Crystal  Symmetry  Functional  Calculated Eg^dir [eV]
C2H18CdN2O12S2  P-1, triclinic  DFT-r2SCAN  5.582